Formula & Space group & Method & Result \\
\hline
monoclinic Co$_{2}$Mg$_{5}$Y$_{4}$ & No. 10 & DFT-r2SCAN & n(Y 4d) per atom summed over filled states 2.5; yttrium 4d band centre (filled states only, Fermi level at zero) -1.51 eV; n(Co 3d) per atom summed over filled states 7.9; cobalt 3d band centre (filled states only, Fermi level at zero) -1.95 eV \\
tetragonal Pt$_{3}$Pd$_{5}$ & No. 119 & DFT-r2SCAN & n(Pd 4d) per atom summed over filled states 9.2; palladium 4d band centre (filled states only, Fermi level at zero) -2.75 eV; n(Pt 5d) per atom summed over filled states 8.9; platinum 5d band centre (filled states only, Fermi level at zero) -3.10 eV \\
tetragonal Al$_{4}$AgLa$_{2}$Si$_{3}$ & No. 115 & DFT-r2SCAN & n(Al 3p) per atom summed over filled states 2.0; aluminum 3p band centre (filled states only, Fermi level at zero) -4.27 eV; n(Si 3p) per atom summed over filled states 2.9; silicon 3p band centre (filled states only, Fermi level at zero) -3.97 eV \\
rhombohedral SmNd$_{4}$Ce$_{3}$N$_{8}$ & No. 166 & DFT-r2SCAN & n(Sm 5d) per atom summed over filled states 1.5; samarium 5d band centre (filled states only, Fermi level at zero) -2.72 eV; n(N 2p) per atom summed over filled states 4.0; nitrogen 2p band centre (filled states only, Fermi level at zero) -2.69 eV \\
tetragonal AuCsC$_{2}$ & No. 123 & DFT-r2SCAN & n(Cs 5p) per atom summed over filled states 6.0; occupied Cs 5p band centre relative to the VBM -7.69 eV; n(Au 5d) per atom summed over filled states 9.5; occupied Au 5d band centre relative to the VBM -2.90 eV; n(C 2p) per atom summed over filled states 3.3; occupied C 2p band centre relative to the VBM -2.92 eV \\
tetragonal VBa$_{2}$O$_{4}$ & No. 139 & r²SCAN+U & n(Ba 5p) per atom summed over filled states 5.8; occupied Ba 5p band centre relative to the VBM -11.98 eV; n(V 3d) per atom summed over filled states 2.9; occupied V 3d band centre relative to the VBM -3.49 eV; n(O 2p) per atom summed over filled states 5.1; occupied O 2p band centre relative to the VBM -3.13 eV \\
triclinic C$_{22}$H$_{22}$MnN$_{8}$O$_{6}$S$_{2}$ & No. 2 & r²SCAN+rVV10 & n(Mn 3d) per atom summed over filled states 5.2; occupied Mn 3d band centre relative to the VBM -2.11 eV; n(C 2p) per atom summed over filled states 2.6; occupied C 2p band centre relative to the VBM -6.28 eV; n(O 2p) per atom summed over filled states 4.8; occupied O 2p band centre relative to the VBM -5.22 eV \\
hexagonal Ba$_{2}$Ge$_{5}$Si$_{3}$O$_{18}$ & No. 174 & DFT-r2SCAN & n(Si 3p) per atom summed over filled states 0.9; occupied Si 3p band centre relative to the VBM -4.58 eV; n(O 2p) per atom summed over filled states 5.1; occupied O 2p band centre relative to the VBM -2.63 eV \\